DFT results

r²SCAN+rVV10 gives RbHgBr3 (P4/mmm) a volume of 32 Å³/atom.
HSE06+D3 predicts that O3 Pt1 Se1 (C2/m, #12) has a theoretical band-gap energy of 2.5 eV.